Simulation summary

r2SCAN gives Rh(i) in D022 titanium trialuminide (remark: with the framework broken) a binding energy of one added Rh atom of -0.26 eV.